Calculated properties

Crystal; Space group; Case; Theory; Remark; Result
niobium copper nitride Nb3CuN; Pm-3m; -; GGA-PBEsol; -; "density of electronic states g(E) within roughly 0.2 eV on either side of the Fermi level 0.872 states/eV per atom; G_VRH 73.32 GPa; polycrystalline Young's modulus (Hill) 198.2 GPa; C11 358.9 GPa; C12 154.4 GPa; C44 58.55 GPa"
Nb; Fddd; +1.5% biaxial strain in the (010) plane; GGA-PBEsol; -; "density of electronic states g(E) within roughly 0.2 eV on either side of the Fermi level 1.104 states/eV per atom; average Fermi velocity 5.509 10⁵ m/s; ⟨σ∥⟩ (tension positive) 2.784 GPa"
intermetallic AuNi7; Fm-3m; -; AM05; -; "density of electronic states g(E) within roughly 0.2 eV on either side of the Fermi level 1.720 states/eV per atom; spin polarization ratio near the Fermi energy -80.71 %; largest local spin magnetic moment μ_spin 0.666 Bohr magnetons"
Ru3PtGeSi3; P4mm; -; r²SCAN+SOC; -; density of electronic states g(E) within roughly 0.2 eV on either side of the Fermi level 0.374 states/eV per atom
Pt4Si3Ge; Pm; uniaxial strain ∥ [001]: -3%, transverse dimensions constant; r²SCAN; -; "density of electronic states g(E) within roughly 0.2 eV on either side of the Fermi level 0.219 states/eV per atom; elastic strain energy 13.20 meV/atom; σ (uniaxial, tension positive) -9.450 GPa"
alpha-WP2; -; -3% [100] uniaxial strain; GGA-PBEsol; -; "density of electronic states g(E) within roughly 0.2 eV on either side of the Fermi level 0.263 states/eV per atom; elastic strain energy 17.52 meV/atom; σ (uniaxial, tension positive) -13.19 GPa"
CoLi7; I4/mmm; -; r²SCAN; -; "density of electronic states g(E) within roughly 0.2 eV on either side of the Fermi level 0.392 states/eV per atom; spin polarization ratio near the Fermi energy -4.60 %; largest local spin magnetic moment μ_spin 1.978 Bohr magnetons"
manganese nitride Mn6N; P-31m; -; r²SCAN; -; density of electronic states g(E) within roughly 0.2 eV on either side of the Fermi level 1.016 states/eV per atom
intermetallic TaMo4; R-3m; -; r²SCAN; -; density of electronic states g(E) within roughly 0.2 eV on either side of the Fermi level 0.459 states/eV per atom
Cu3Sb; P63/mmc; -; HSE; -; density of electronic states g(E) within roughly 0.2 eV on either side of the Fermi level 0.182 states/eV per atom
NbMoSeTe3; P3m1; -; rMGGAC; doubtful: the run may have ended in a false, metastable or unconverged electronic or spin state; "density of electronic states g(E) within roughly 0.2 eV on either side of the Fermi level 0.571 states/eV per atom; largest local spin magnetic moment μ_spin 0.001 Bohr magnetons"
WZnAl2; I-4m2; at 15 GPa; r²SCAN; -; density of electronic states g(E) within roughly 0.2 eV on either side of the Fermi level 0.112 states/eV per atom